{"formula": "TaCl5 on OH/H-terminated Si(100)-(2×1), one of each per dimer, with the OH groups all on one side of the dimer row", "case": "intact molecule, surface coverage 0.85 nm^-2", "xc": "r2SCAN+rVV10", "distortion energy of the surface on adsorption [eV]": 0.34, "energy cost of distorting the adsorbate from its free geometry to its adsorbed geometry [eV]": 0.49, "adsorbate-surface interaction energy E_int at the adsorbed geometry [eV]": -2.31, "E_ads,nl (nonlocal dispersion part of the adsorption energy) [eV]": -0.48, "ΔZPE_ads [eV]": 0.02, "maximum adsorbate vibrational wavenumber (harmonic approximation) [1/cm]": 395}
{"formula": "N2H4 adsorbed at the fluorinated (-111) face of monoclinic HfO2, 18.3 F per square nanometre", "case": "intact molecule, surface coverage 0.76 nm^-2", "xc": "r2SCAN+rVV10", "remark": "the surface is metastable, as it has a lower form; a bond of the surface opens", "distortion energy of the surface on adsorption [eV]": 0.95, "energy cost of distorting the adsorbate from its free geometry to its adsorbed geometry [eV]": 0.23, "adsorbate-surface interaction energy E_int at the adsorbed geometry [eV]": -2.88, "E_ads,nl (nonlocal dispersion part of the adsorption energy) [eV]": -0.28, "ΔZPE_ads [eV]": 0.14, "maximum adsorbate vibrational wavenumber (harmonic approximation) [1/cm]": 3538}
{"formula": "pyrrole adsorbed on Ir(111), with a quarter layer of O in fcc hollows (2×2)", "case": "intact molecule, surface coverage 0.98 nm^-2", "xc": "r2SCAN+rVV10", "remark": "a bond of the surface opens", "distortion energy of the surface on adsorption [eV]": 2.59, "energy cost of distorting the adsorbate from its free geometry to its adsorbed geometry [eV]": 4.34, "adsorbate-surface interaction energy E_int at the adsorbed geometry [eV]": -9.16, "E_ads,nl (nonlocal dispersion part of the adsorption energy) [eV]": -0.65}
{"formula": "HexSH adsorbed on bare TiN(100)", "case": "intact molecule, surface coverage 0.86 nm^-2", "xc": "r2SCAN+rVV10", "distortion energy of the surface on adsorption [eV]": 0.05, "energy cost of distorting the adsorbate from its free geometry to its adsorbed geometry [eV]": 0.04, "adsorbate-surface interaction energy E_int at the adsorbed geometry [eV]": -1.35, "E_ads,nl (nonlocal dispersion part of the adsorption energy) [eV]": -0.63}
{"formula": "atomic Cl adsorbed on α-cristobalite SiO2(101) with 4.9 Si-CH3 per nm²", "case": "coverage of 0.61 nm⁻²", "xc": "r2SCAN+rVV10", "remark": "at best metastable, as a reacted form is lower in r2SCAN+rVV10", "distortion energy of the surface on adsorption [eV]": 0.18, "adsorbate-surface interaction energy E_int at the adsorbed geometry [eV]": -0.51, "E_ads,nl (nonlocal dispersion part of the adsorption energy) [eV]": -0.10, "ΔZPE_ads [eV]": 0.01, "maximum adsorbate vibrational wavenumber (harmonic approximation) [1/cm]": 161}
{"formula": "WCp2H2 adsorbed on bare Cu(111)", "case": "intact molecule, surface coverage 1.14 nm^-2", "xc": "r2SCAN+rVV10", "distortion energy of the surface on adsorption [eV]": 0.16, "energy cost of distorting the adsorbate from its free geometry to its adsorbed geometry [eV]": 0.27, "adsorbate-surface interaction energy E_int at the adsorbed geometry [eV]": -1.78, "E_ads,nl (nonlocal dispersion part of the adsorption energy) [eV]": -0.73}
{"formula": "HBr on β-Si3N4(0001) with 6.0 F and 6.0 NH per nm²", "case": "intact molecule, surface coverage 0.67 nm^-2", "xc": "r2SCAN+rVV10", "distortion energy of the surface on adsorption [eV]": 0.01, "energy cost of distorting the adsorbate from its free geometry to its adsorbed geometry [eV]": 0.00, "adsorbate-surface interaction energy E_int at the adsorbed geometry [eV]": -0.27, "E_ads,nl (nonlocal dispersion part of the adsorption energy) [eV]": -0.14, "ΔZPE_ads [eV]": 0.03, "maximum adsorbate vibrational wavenumber (harmonic approximation) [1/cm]": 2616}
{"formula": "hydroxylated anatase TiO2(001) (4.7 terminal OH per nm²) with adsorbed MoO2Cl2", "case": "intact molecule, surface coverage 0.78 nm^-2", "xc": "r2SCAN+rVV10", "remark": "distant slab atoms move, so it may depend on the cell's size; the real surface's reconstruction is left out", "distortion energy of the surface on adsorption [eV]": 1.81, "energy cost of distorting the adsorbate from its free geometry to its adsorbed geometry [eV]": 1.62, "adsorbate-surface interaction energy E_int at the adsorbed geometry [eV]": -4.71, "E_ads,nl (nonlocal dispersion part of the adsorption energy) [eV]": -0.48, "ΔZPE_ads [eV]": 0.03, "maximum adsorbate vibrational wavenumber (harmonic approximation) [1/cm]": 1010}